monoclinic HfO₂, interstitial hydrogen atom adjacent to carbon at the oxygen position, on the O site with 4 Hf neighbours at a mean 2.20 Å, net spin 1 μB at charge -2 and 0 μB at charge -3 | DFT-r2SCAN (remark: one charge is never the lowest (negative U); the pair isn't bound at some charges; such energies were too low in their lab check) | photon energy of vertical emission on electron capture at charge -2, if radiative: 1.22 eV | vertical absorption energy for exciting an electron from the defect at charge -3 to the conduction band: 3.04 eV
β-Si₃N₄, silicon-site vacancy, net spin 1 μB at charge -1 and 0 μB at charge -2 | HISS (remark: such values missed their lab check) | photon energy of vertical emission on electron capture at charge -1, if radiative: 3.29 eV | vertical absorption energy for exciting an electron from the defect at charge -2 to the conduction band: 5.40 eV | vertical emission energy for radiative hole capture at charge state -2: 1.23 eV | optical ionization energy (vertical) for hole detrapping from charge -1: 3.34 eV